{"compound": "hydroxylated α-Al2O3(0001), with 15.3 bridging OH per nm²", "system": "band of the O-H stretch of hydrogen-bonded OH bonded to two Al (one mode per cell) at the reacting site after the step O-SiMe3* + Al2Me6 → O-Al2Me5* + SiMe4 (earlier: SiMe3(NMe2) binds at O-H and loses NMe2 as HNMe2), 1.4 nm² cell", "method": "DFT (PBEsol)", "remark": "the product may have lower forms", "mean bond length ⟨r⟩ of the stretching bonds [Å]": 0.985}
{"compound": "amorphous SiO2 slab bearing 4.1 OH per square nanometer of surface", "system": "band of the Si-O stretch of O bonded to Hf and Si (the lower in wavenumber of 2 such; one mode per cell) at the reacting site after the step O-H* + O-Hf(OH)3* → (O)2Hf(OH)2* + H2O (earlier: HfCl4 binds at O-H and loses Cl as HCl, then H2O replaces the grafted group's Cl with OH, releasing HCl (three times)), cell covering 1.5 square nanometres", "method": "DFT (PBEsol)", "remark": "one small patch, and a learned potential made the glass; the product may have lower forms", "mean bond length ⟨r⟩ of the stretching bonds [Å]": 1.613}
{"compound": "amorphous InGaZnO4 slab bearing 6.9 OH per square nanometer of surface", "system": "band of the O-H stretch of hydrogen-bonded OH bonded to Ga and In (one mode per cell) at the reacting site before the step O-H* + O-AlCl2* → (O)2AlCl* + HCl (earlier: AlCl3 monomer binds at O-H and loses Cl as HCl), cell covering 1.2 square nanometres", "method": "DFT (PBEsol)", "remark": "one small patch, and a learned potential made the glass; other bonds also changed, which the equation doesn't show", "mean bond length ⟨r⟩ of the stretching bonds [Å]": 1.003}
{"compound": "β-Si3N4(0001) with NH2 and NH coverages of 6.0 and 6.0 nm⁻²", "system": "band of the antisymmetric N-H stretch of NH2 bonded to Hf (the lower in wavenumber of 2 such; one mode per cell) at the reacting site after the step N-H* + N-Hf(NH2)3* → (N)2Hf(NH2)2* + NH3 (earlier: HfCl4 binds at N-H and loses Cl as HCl, then NH3 replaces the grafted group's Cl with NH2, releasing HCl (three times)), cell covering 1.5 square nanometres", "method": "rev-vdW-DF2", "remark": "the product may have lower forms", "mean bond length ⟨r⟩ of the stretching bonds [Å]": 1.025}
{"compound": "hydroxylated (-111)-oriented monoclinic HfO2 surface with 2.3 × 10¹⁴ terminal and 2.3 × 10¹⁴ bridging OH per cm²", "system": "band of the C-C stretch of CH bonded to two C and Hf (mixed with the bend of CH bonded to two C and Hf; the higher in wavenumber of 2 such; 4 modes per cell) at the reacting site after the step O-H* + HfCp2Cl2 → O-Hf(C5H5)2Cl* + HCl, cell covering 1.3 square nanometres", "method": "DFT (PBEsol)", "remark": "the product may have lower forms", "mean bond length ⟨r⟩ of the stretching bonds [Å]": 1.418}
{"compound": "clean 2×1-reconstructed Si(001) surface", "system": "band of the symmetric Si-Cl stretch of Cl bonded to Si (one mode per cell) at the reacting site after the step SiCl2(g) → SiCl2* (at neighbouring atoms of two dimers in one row (bare Ge and bare Ge)), cell covering 2.4 square nanometres", "method": "DFT (PBEsol)", "remark": "the product may have lower forms", "mean bond length ⟨r⟩ of the stretching bonds [Å]": 2.074}
{"compound": "pristine Mo(110)", "system": "band of the antisymmetric Mo-N stretch of NH2 bonded to two Mo (2 modes per cell) at the reacting site after the step N2H4 → NH2* + NH2* (N2H4 dissociates at its N-N bond), cell covering 1.1 square nanometres", "method": "r²SCAN+rVV10", "remark": "the product may have lower forms", "mean bond length ⟨r⟩ of the stretching bonds [Å]": 2.177, "axial component of the bond's Cartesian interatomic force constant [eV/Å²]": 7.1}